Simulation summary

r²SCAN run on Cu11CaSi (P-1), neutral missing Cu atom (next to 8 Cu and 2 Si), 26-site supercell, all Δμ = 0 relative to the elemental phases finished: energy of formation = 1.0 eV
r²SCAN+rVV10 run on FeSO4 (iron(II) sulphate) (Pmn21), neutral missing O atom (site 1 of 3), periodic cell with 24 atoms (remark: not the ground state) finished: net μ_spin per cell = 16 Bohr magnetons, highest spin magnetic moment among all atomic sites = 3.597 Bohr magnetons
GGA-PBEsol run on H2Ti6O13 (C2/m), neutral missing Ti atom (site 3 of 3), 42-site supercell, all Δμ = 0 relative to the elemental phases (remark: doubtful: two programs disagree under PBEsol) finished: energy of formation = 12.6 eV
HSE run on WNbTa2Se8 (Pmm2) finished: average DOS within approximately ±0.4 eV of the Fermi level = 0.407 states/eV per atom
HSE12s run on Ru3Nb2Ca (P4/mmm), Ru-site Ir (14-fold site), 1 out of 12 finished: average DOS within approximately ±0.4 eV of the Fermi level = 0.549 states/eV per atom
SevenNet-l3i5 (machine-learned potential) run on CuRh4Sr2Sb3 (P-4m2), neutral H interstitial, 30-site supercell, all Δμ = 0 relative to the elemental phases finished: energy of formation = -0.4 eV
PBEsol+U run on spinel nickel orthogermanate, Ge-site B, 1 out of 4 finished: net μ_spin per cell = 15 Bohr magnetons, highest spin magnetic moment among all atomic sites = 1.766 Bohr magnetons
MACE-MPA-0 (machine-learned potential) run on Al3GaPAs3 (P3m1), neutral P on the Ga site, 32-site supercell, all Δμ = 0 relative to the elemental phases finished: energy of formation = 1.5 eV
HSE run on Ba7Al13 (P-3m1), Hg substituting for Al (11-fold site), 1 in 26 finished: substitutional energy = -0.1 eV
BEEF-vdW run on OsFrF6 (R-3) finished: computed max. energy gap near E_F = 1.546 eV, computed HOMO-LUMO energy gap ΔE_HL = 1.546 eV
r²SCAN run on Sn3Te4 (R-3m), Sn-site Bi (site 2 of 2), 1 out of 12 (remark: doubtful: it includes the strain energy of another functional's geometry) finished: substitutional energy = 0.0 eV
HSE run on Al6S2OSe6 (Imm2) finished: volume = 24 A^3/atom
HSE run on Cd2Dy (P6/mmm) finished: computed E_gap = 0.0 eV
GGA-PBEsol run on Ni2Pt3Co2 (R3m) finished: average DOS within approximately ±0.4 eV of the Fermi level = 1.274 states/eV per atom, near-E_F spin polarization = -55.08 %, highest spin magnetic moment among all atomic sites = 1.883 Bohr magnetons
r²SCAN run on (110) Al4NiSc surface (P21/m), 7.6 Å thick film finished: computed E_gap = 0.0 eV
MS2 run on AgInSeSO8 (Cm) (remark: doubtful: it includes the strain energy of another functional's geometry) finished: enthalpy of mixing ΔH_mix from the C2/m end members AgInSe2O8 and AgInS2O8 = 3.995 meV per atom
HSE run on Pd4La3Ge4 (C2/m) finished: average DOS within approximately ±0.4 eV of the Fermi level = 0.498 states/eV per atom
optPBE-vdW run on TiTe2 (titanium(IV) telluride) (P63mc), Te-site As (site 1 of 2), 1 out of 16 finished: substitutional energy = 0.7 eV
r²SCAN+rVV10 run on CrTe2I (C2/m) finished: highest spin magnetic moment among all atomic sites = 3.328 Bohr magnetons
HSE run on (11-20) CoAuS2 surface (P63/mmc), 6.6 Å thick film finished: conduction band minimum below the vacuum level = 4.9 eV
GGA-PBEsol run on SnCu2SSe2 (Cmc21) finished: lowest zone-center optical phonon frequency (negative if imaginary) = 41.40 cm-1
GGA-PBEsol run on Hf3TiS3Se5, Sb substituting for Se (site 1 of 5) in a sheet, 1 in 15 (remark: doubtful) finished: workfunction = 5.3 eV
HSE run on SnGe6Se3Te4 (Cm), Al substituting for Sn, 1 in 4 finished: computed max. energy gap near E_F = 0.204 eV, computed HOMO-LUMO energy gap ΔE_HL = 0.000 eV
r²SCAN+D3(BJ) run on CaSrBa2Se4 (P2/m), neutral missing Se atom (next to 3 Ba, 1 Ca and 2 Sr), 32-site supercell, all Δμ = 0 relative to the elemental phases (remark: doubtful: it includes the strain energy of another functional's geometry) finished: energy of formation = 5.3 eV
r²SCAN+D3(BJ)-ATM run on (010) Al3InP3As surface (Cm), 9.9 Å thick film finished: ionization potential (IP) = 5.8 eV
r²SCAN+D3(BJ) run on (100) Zn4CdSeTe4 surface (Imm2), 6.4 Å thick film finished: ionization potential (IP) = 5.5 eV
PET-MAD-S 1.6 (machine-learned potential) run on TiTaNbRu3 (P4mm) finished: volume = 15 A^3/atom
r²SCAN+rVV10 run on Pb5SnO8 (P-1) finished: volume = 18 A^3/atom
r²SCAN run on Zn4Rh4Mg3Li (Cm) finished: average DOS within approximately ±0.4 eV of the Fermi level = 0.311 states/eV per atom, enthalpy of mixing ΔH_mix from the Amm2 end members MgRhZn and LiRhZn = 12.48 meV per atom
rVV10 run on MoTi3Ge8 (Pm) finished: average DOS within approximately ±0.4 eV of the Fermi level = 0.523 states/eV per atom
r²SCAN run on ordered Sn0.4Ge0.6 (Cm), neutral Sn on the Ge site (site 2 of 6), periodic cell with 30 atoms finished: average DOS within approximately ±0.4 eV of the Fermi level = 0.047 states/eV per atom
r²SCAN+rVV10 run on In8CuAgNi2 (P422), Ni-site Co (site 2 of 2), 1 out of 4 finished: substitutional energy = 0.7 eV